Calculated properties

[DFT-r2SCAN] P63mc phase of GaN incorporating 1.2×10²¹ Zn atoms per cm³ in place of 2.78% of its Ga atoms, neutral dopants arranged periodically, fixed undoped r2SCAN cell, without spin-orbit interaction (remark: the same calculation in HSE06 missed its lab check; the mass is rough, as the band is strongly mixed): optical effective mass of holes m*_opt = 1.54 m0, unscreened plasma frequency = 1.05 eV
[B3LYP-D4/C-PCM] the second transition state in the aqueous cleavage of the P-O bond of [PH(O)2-OPH(O)2]²⁻ by water, 3 further explicit waters, in pure water, associative path; at this point: P-O breaks (remark: continuum solvation is poor at so high a charge): P-O bond distance (bond to the leaving group) = 2.118 Å, abs(ν_imag) = 122 cm-1
[DFT-HSE06] interstitial H near the interface between nitrided SiO2 and the polar faces of 4H-SiC, 1.0 Å into the amorphous SiO2 from interface 2, the C face, (000-1), of 4H-SiC against nitrided SiO2, bonded to 1 O at charge +1, bonded to 1 O at charge -1, Fermi level at the VBM of 4H-SiC, against H2 molecules (remark: one site in one model; the H stays a proton, with its electrons on the stack's own atoms; not checked against measurements): formation energy of the 0 charge state = -0.15 eV, formation energy of the -1 charge state = 1.24 eV
[HSE06 on r2SCAN geometries] low-density amorphous InGaZnO4 (4.75 g/cm³), O atom (bonded to 2 In and 1 Ga; 2.83 Å from the defect) at an O vacancy holding one H (charge +1; as H on metal; the missing O was bonded to 3 In; nearest metals In at 1.9 Å, In at 2.1 Å, In at 2.1 Å, Zn at 3.2 Å and Zn at 3.4 Å) (remark: such values missed their lab check; a learned potential made the glass): electric quadrupole coupling constant C_Q of the O-17 nucleus = 3.16 MHz
[rev-vdW-DF2//r2SCAN+rVV10] Si(001)-(2×1):H, reaction H* + H* → H2(g) (recombinative desorption) at facing atoms of two dimer rows (Si-H and Si-H), 2.36 nm² surface cell (remark: r2SCAN+rVV10 missed its lab check on barriers): activation energy = 2.35 eV, Eb,rev referenced to the adsorbed products = 0.11 eV
[HSE06 on r2SCAN geometries] amorphous GaZnO_x (Ga/Zn = 1/5), O atom (neighbours Ga at 1.82 Å (which has 3 O), Zn at 1.93 Å (4 O), Zn at 2.09 Å (4 O); 2.88 Å from the defect) at an O vacancy (charge +1; the missing O was bonded to 1 Ga and 3 Zn; nearest metals Ga at 1.7 Å, Zn at 1.9 Å, Zn at 2.2 Å, Zn at 2.7 Å and Zn at 3.3 Å) (remark: not checked against measurements; a learned potential made the glass; the structure isn't a minimum in HSE06; this form is never the stable one in HSE06): Fermi contact coupling A_iso of ¹⁷O = -27.0 MHz, ¹⁷O HFC tensor principal value of least magnitude = -11.6 MHz, intermediate-magnitude ¹⁷O A-tensor principal component = -11.7 MHz, largest-magnitude principal value of the ¹⁷O hyperfine tensor = -57.7 MHz
[optB88-vdW//rev-vdW-DF2] SiH3Br on the (110) surface of tungsten (remark: the same calculation in rev-vdW-DF2 missed its lab check on binding energies; some starts fell apart, so it may be short-lived): adsorption free energy in the harmonic approximation at 200 °C and 10 Pa = -1.35 eV, adsorption free energy in the harmonic approximation at 300 °C and 10 Pa = -1.09 eV, adsorption free energy in the harmonic approximation at 400 °C and 10 Pa = -0.84 eV
[PBE0-D3(BJ)//ωB97X-D3(BJ)] electron-induced heterolytic cleavage ZnBrI → ZnBr⁺ + I⁻ in the gas phase (remark: not checked against measurements): 0 K thermochemical threshold energy = 8.96 eV